PdCu$_4$In in F$\bar{4}$3m was studied in rMS-RPBEl (remark: doubtful: it includes the strain energy of another functional's geometry), where its formation energy equals -0.10 eV per atom. SrCu$_2$O$_2$ in I4$_1$/amd was studied in PBEsol, where its formation energy equals -1.41 eV per atom.